DFT results

formula; symmetry; case; theory; result
BeZn6S4Te3; Cm; Cu_Zn (site 3 of 6), 1 in every 12 substituted; r²SCAN; "lattice constant a 28.36 Å; lattice constant b 3.913 Å; lattice constant c 5.671 Å; mean distance from the doped site to its 4 nearest neighbours 2.423 Å; change in volume per atom -1.187 %"
Mg2Cd6TeSSe6; P1; -; r²SCAN; volume 28.5 Å³ per atom
YScPd2; -; (110) film, about 7 Å thick, with Cu for the outermost Pd; GGA-PBEsol; "mean distance to the nearest neighbour 2.756 Å; height between the outermost atoms 4.919 Å; distance from a replaced site to the nearest atom of the rest of the film 2.621 Å"
Nb5Pd4Au; P4/mmm; -; PET-MAD-S 1.6 (machine-learned potential); volume 16.3 Å³ per atom